DFT results

[r²SCAN] tetragonal Hf₂ZrPd₂ (P4/mbm): field gradient Vzz (Hf) = 6.97 ×10²¹ V/m², field gradient's asymmetry (Hf) = 0.82, quadrupole coupling size (Hf) = 568 MHz, highest NQR line (Hf) = 113 MHz, field gradient Vzz (Zr) = 6.92 ×10²¹ V/m², field gradient's asymmetry (Zr) = 0.00
[HSE] tetragonal TlReO₂F₄ (P4̄2₁m): theoretical least direct gap = 3.89 eV, theoretical band gap with spin-orbit coupling = 3.70 eV, theoretical least direct gap with spin-orbit coupling = 3.73 eV
[r²SCAN] rhombohedral YScSeS (R3m): wavelength (dip in reflectance) = 390 nm, reflectance (dip in reflectance) = 15 %
[r²SCAN+rVV10] Na3YbBr6 (C2): sizes of spin moments (with spin-orbit coupling, Yb) = 0.75 μB
[r²SCAN] La2Pt4AsP3 (P-4m2): resistivity times mean free path along worst axis = 56.9 ×10⁻¹⁶ Ω m²
[r²SCAN] rhombohedral Cu₂MgSn₃S₈ (R3̄m): electron mass (in the ab plane) = 0.25 m_e, electron mass (along c) = 0.18 m_e
[r²SCAN+rVV10] Ca3In5Br12 (P-62m): mean Bader basin volume (Ca) = 13.6 Å³, mean Bader basin volume (In) = 27.5 Å³, mean Bader basin volume (Br) = 36.8 Å³
[r²SCAN] CaLa9Sn2 (P4/mmm): formation energy = -0.32 eV/atom
[r²SCAN] orthorhombic Bi₂PdO₄ (Pbca): electrons per atom (filled shells, Bi 6s) = 1.7, band centre from the valence band top (filled shells, Bi 6s) = -9.09 eV, electrons per atom (filled shells, Bi 6p) = 1.5, band centre from the valence band top (filled shells, Bi 6p) = -4.21 eV, electrons per atom (filled shells, Pd 4d) = 8.6, band centre from the valence band top (filled shells, Pd 4d) = -2.25 eV
[r²SCAN] HfTiSbAs (P63mc): elastic constant (C11) = 174 GPa, elastic constant (C12) = 73.2 GPa, elastic constant (C13) = 89.0 GPa, elastic constant (C33) = 187 GPa, elastic constant (C44) = 110 GPa
[r²SCAN] tetragonal Sc₂TiAlN (P4/mmm): electrons per atom (filled shells, N 2p) = 4.2, band centre from the Fermi level (filled shells, N 2p) = -4.77 eV
[r²SCAN] tetragonal Fe₂Rh₃Cu (P4/mmm): volume = 13.2 Å³/atom
[r²SCAN] monoclinic NaIr(SO₄)₂ (C2/m): formation energy = -1.38 eV/atom
[r²SCAN+rVV10 shifted to the HSE06 gap] triclinic Ca(BC₄N₄)₂·3H₂O (P1̄): onset of direct absorption at 1 per μm = 7.38 eV, theoretical onset above band gap = 0.08 eV, onset of direct absorption at 10 per μm = 8.15 eV, direct absorption at 589 nm = 0.00 per μm, efficiency of an ideal solar cell 0.5 μm thick by direct absorption = 0.0 %
[r²SCAN] hexagonal Y₃PdZn₃Ge₂ (P6̄2m): quadrupole coupling size (Ge) = 44.5 MHz, highest NQR line (Ge) = 7.41 MHz
[r²SCAN+rVV10] Fe4Te3Se (C2): theoretical band gap = 0.50 eV